Compound & System & Theory & Remark & Result \\
\hline
P42/mnm IrO2(100) on F-43m InAs(110) & - & r2SCAN+rVV10 with HSE06 band edges & this method failed a lab check: a barrier's change between two metals on one substrate & n-type barrier height -0.20 eV; p-type barrier height 0.49 eV \\
Cl_i at the NiGe(212)/Ge(001) interface & 1.55×10¹⁴ per cm² & HSE06 & another sort of site lies lower; a coarse k-mesh; an idealized interface; the same calculation in r2SCAN failed its lab check & dopant-induced shift of the electron Schottky barrier -0.15 eV \\
Pm-3m TbHg(110) on P213 RuSi(110) & - & r2SCAN+rVV10 & - & shortest distance across the interface 2.61 Å; interface dipole barrier -1.68 eV \\
In2Se3-tet on GaS & - & r2SCAN+rVV10 with HSE06 band edges & this method failed a lab check: barrier for holes & valence band offset ΔEv (positive if lower in the top layer) -1.333 eV \\
amorphous La0.8Si0.2O1.6 on Si & - & dielectric-dependent PBE0 & a learned potential made the glass; this method failed its lab check & calculated energy gap of the insulator 5.837 eV \\
amorphous Sn0.6Nb0.4O1.34N0.57 on Si & - & r2SCAN & a learned potential made the glass; this method failed its lab check & insulator density 5.226 g cm⁻³; electronic contribution to the insulator's dielectric constant 5.060 \\
Hg0.5Zn0.5S/CdS heterojunction, pseudomorphic on ZnSe(001) & - & HSE06 + spin-orbit coupling & - & conduction band offset ΔEc (positive if lower in the first layer) 0.211 eV; valence band offset ΔEv (positive if lower in the second layer) 0.250 eV; calculated band gap Eg of the first layer 1.580 eV; calculated band gap Eg of the second layer 2.041 eV \\
P63/mmc Ti2AlN(0001) on P-3m1 Rb2PtC2(11-20) & - & r2SCAN+rVV10 with HSE06 band edges & this method failed a lab check: a barrier's change between two metals on one substrate & n-type barrier height 0.50 eV; p-type barrier height 0.99 eV \\